Calculated properties

formula  symmetry  theory  result  experiment
orthorhombic BaSi6ON8  Imm2, orthorhombic  r2SCAN meta-GGA  stiffness coefficient c11 291 GPa; stiffness coefficient c12 132 GPa; stiffness coefficient c13 74.3 GPa; stiffness coefficient c22 409 GPa; stiffness coefficient c23 82.4 GPa; stiffness coefficient c33 362 GPa  -
cubic RhSbS  P213, cubic  r2SCAN meta-GGA  stiffness coefficient c11 269 GPa; stiffness coefficient c12 62.2 GPa; stiffness coefficient c44 68.6 GPa  -
Zn2Si2As3P  C2  r2SCAN meta-GGA  stiffness coefficient c44 64.2 GPa; stiffness coefficient c55 45.3 GPa; stiffness coefficient c66 67.0 GPa; stiffness coefficient c15 -16.2 GPa; stiffness coefficient c25 2.1 GPa; stiffness coefficient c35 14.5 GPa  -
orthorhombic GdCsSiS4  P212121, orthorhombic  r2SCAN+rVV10 and HSE06  stiffness coefficient c11 52.3 GPa; stiffness coefficient c12 15.6 GPa; stiffness coefficient c13 11.6 GPa; stiffness coefficient c22 70.0 GPa; stiffness coefficient c23 11.6 GPa; stiffness coefficient c33 50.1 GPa  -
Ag2MnSnS4  I-4  r2SCAN and HSE06  stiffness coefficient c16 -0.3 GPa  -
orthorhombic indium telluride In2Te3  Imm2, orthorhombic  r2SCAN+rVV10 and r2SCAN  stiffness coefficient c44 18.5 GPa; stiffness coefficient c55 19.1 GPa; stiffness coefficient c66 6.5 GPa  -
monoclinic CuTl2AsO4  P21, monoclinic  r2SCAN meta-GGA  stiffness coefficient c11 30.4 GPa; stiffness coefficient c12 14.2 GPa; stiffness coefficient c13 16.9 GPa; stiffness coefficient c22 32.0 GPa; stiffness coefficient c23 19.8 GPa; stiffness coefficient c33 34.5 GPa  -
orthorhombic magnesium mercury sulfide MgHgS2  Pmc21, orthorhombic  r2SCAN meta-GGA  stiffness coefficient c44 15.4 GPa; stiffness coefficient c55 14.5 GPa; stiffness coefficient c66 16.3 GPa  -
monoclinic GeSiON2  P21, monoclinic  r2SCAN meta-GGA  stiffness coefficient c46 33.8 GPa  -
Be2PN3  Cmc21  r2SCAN meta-GGA  stiffness coefficient c44 180 GPa; stiffness coefficient c55 165 GPa; stiffness coefficient c66 189 GPa  -
monoclinic HgAg4Si2S7  Cc, monoclinic  r2SCAN meta-GGA  stiffness coefficient c11 82.8 GPa; stiffness coefficient c12 41.5 GPa; stiffness coefficient c13 48.8 GPa; stiffness coefficient c22 66.0 GPa; stiffness coefficient c23 41.2 GPa; stiffness coefficient c33 78.5 GPa  -
ZnCr2SnO6  R3  r2SCAN+U and HSE06  stiffness coefficient c11 358 GPa; stiffness coefficient c12 164 GPa; stiffness coefficient c13 137 GPa; stiffness coefficient c33 285 GPa; stiffness coefficient c44 99.3 GPa; stiffness coefficient c14 1.5 GPa  -
aluminum nitride AlN  -  r2SCAN meta-GGA  stiffness coefficient c11 409 GPa; stiffness coefficient c12 138 GPa; stiffness coefficient c13 105 GPa; stiffness coefficient c33 385 GPa; stiffness coefficient c44 123 GPa  C11 = 411 GPa (wurtzite, single crystal, Brillouin scattering), C12 = 140 GPa, C13 = 99 GPa, C33 = 387.6 GPa (wurtzite), C44 = 118 GPa (hexagonal, single crystal, 298 K)
orthorhombic magnesium zinc telluride MgZnTe2  Pmn21, orthorhombic  r2SCAN+rVV10 and r2SCAN  stiffness coefficient c11 69.1 GPa; stiffness coefficient c12 34.6 GPa; stiffness coefficient c13 26.3 GPa; stiffness coefficient c22 71.6 GPa; stiffness coefficient c23 30.1 GPa; stiffness coefficient c33 78.5 GPa  -
tetragonal bismuth nickel rhodium oxide BiNiRhO6  P42nm, tetragonal  r2SCAN+U and PBEsol+U  stiffness coefficient c11 202 GPa; stiffness coefficient c12 154 GPa; stiffness coefficient c13 133 GPa; stiffness coefficient c33 369 GPa; stiffness coefficient c44 81.5 GPa; stiffness coefficient c66 158 GPa  -
tetragonal copper magnesium aluminum selenide CuMg2AlSe4  I-42m, tetragonal  r2SCAN meta-GGA  stiffness coefficient c11 75.3 GPa; stiffness coefficient c12 49.2 GPa; stiffness coefficient c13 49.7 GPa; stiffness coefficient c33 80.1 GPa; stiffness coefficient c44 29.1 GPa; stiffness coefficient c66 33.2 GPa  -
tetragonal copper gallium aluminum telluride Cu2GaAlTe4  I-42m, tetragonal  r2SCAN+rVV10 and r2SCAN  stiffness coefficient c11 81.4 GPa; stiffness coefficient c12 47.8 GPa; stiffness coefficient c13 47.1 GPa; stiffness coefficient c33 82.7 GPa; stiffness coefficient c44 36.9 GPa; stiffness coefficient c66 37.3 GPa  -
tetragonal Ca2GeB2O7  P-421m, tetragonal  r2SCAN meta-GGA  stiffness coefficient c11 283 GPa; stiffness coefficient c12 109 GPa; stiffness coefficient c13 74.3 GPa; stiffness coefficient c33 236 GPa; stiffness coefficient c44 71.6 GPa; stiffness coefficient c66 100 GPa  -
monoclinic scandium indium chromium fluoride ScInCrF6  C2, monoclinic  r2SCAN+U and HSE06  stiffness coefficient c44 10.4 GPa; stiffness coefficient c55 8.9 GPa; stiffness coefficient c66 10.0 GPa; stiffness coefficient c15 3.0 GPa; stiffness coefficient c25 -4.9 GPa; stiffness coefficient c35 -0.5 GPa  -
CsSiB3O7  Pna21  r2SCAN meta-GGA  stiffness coefficient c44 34.5 GPa; stiffness coefficient c55 8.5 GPa; stiffness coefficient c66 24.5 GPa  -
cubic RhPSe  P213, cubic  r2SCAN meta-GGA  stiffness coefficient c11 346 GPa; stiffness coefficient c12 65.9 GPa; stiffness coefficient c44 85.4 GPa  -
rhombohedral magnesium scandium hafnium oxide MgSc2HfO6  R3, rhombohedral  r2SCAN meta-GGA  stiffness coefficient c11 315 GPa; stiffness coefficient c12 146 GPa; stiffness coefficient c13 104 GPa; stiffness coefficient c33 258 GPa; stiffness coefficient c44 84.9 GPa; stiffness coefficient c14 13.4 GPa  -
tetragonal magnesium manganese telluride Mg4MnTe5  I-4, tetragonal  r2SCAN+rVV10 and HSE06  stiffness coefficient c16 5.1 GPa  -
hexagonal barium strontium manganese oxide BaSr3Mn4O12  P-6m2, hexagonal  r2SCAN+U and HSE06  stiffness coefficient c11 250 GPa; stiffness coefficient c12 83.2 GPa; stiffness coefficient c13 63.3 GPa; stiffness coefficient c33 309 GPa; stiffness coefficient c44 61.7 GPa  -
ferroelectric RbH2PO4  Fdd2  r2SCAN meta-GGA  stiffness coefficient c44 10.0 GPa; stiffness coefficient c55 10.6 GPa; stiffness coefficient c66 42.4 GPa  -
monoclinic WO5Se  Cc, monoclinic  r2SCAN meta-GGA  stiffness coefficient c44 43.3 GPa; stiffness coefficient c55 48.9 GPa; stiffness coefficient c66 21.2 GPa; stiffness coefficient c15 10.9 GPa; stiffness coefficient c25 -9.2 GPa; stiffness coefficient c35 -34.4 GPa  -
MgTi2O5  P21  r2SCAN meta-GGA  stiffness coefficient c44 93.3 GPa; stiffness coefficient c55 62.8 GPa; stiffness coefficient c66 82.5 GPa; stiffness coefficient c15 -8.2 GPa; stiffness coefficient c25 9.2 GPa; stiffness coefficient c35 18.1 GPa  -
wurtzite CuI  P63mc, hexagonal  r2SCAN+rVV10 and r2SCAN  stiffness coefficient c11 68.3 GPa; stiffness coefficient c12 39.1 GPa; stiffness coefficient c13 31.7 GPa; stiffness coefficient c33 85.5 GPa; stiffness coefficient c44 12.7 GPa  -
tetragonal copper manganese hafnium sulfide Cu2MnHfS4  I-42m, tetragonal  r2SCAN and PBEsol+U  stiffness coefficient c11 92.0 GPa; stiffness coefficient c12 68.8 GPa; stiffness coefficient c13 64.6 GPa; stiffness coefficient c33 94.1 GPa; stiffness coefficient c44 21.3 GPa; stiffness coefficient c66 30.5 GPa  -
monoclinic CoSi3P3  P21, monoclinic  r2SCAN meta-GGA  stiffness coefficient c11 291 GPa; stiffness coefficient c12 27.5 GPa; stiffness coefficient c13 61.2 GPa; stiffness coefficient c22 301 GPa; stiffness coefficient c23 36.8 GPa; stiffness coefficient c33 299 GPa  -
monoclinic zinc iron tin fluoride ZnFeSnF6  C2, monoclinic  r2SCAN+U and HSE06  stiffness coefficient c46 8.7 GPa  -
orthorhombic cadmium zinc sulfide Cd2ZnS3  Imm2, orthorhombic  r2SCAN meta-GGA  stiffness coefficient c44 31.6 GPa; stiffness coefficient c55 31.0 GPa; stiffness coefficient c66 11.9 GPa  -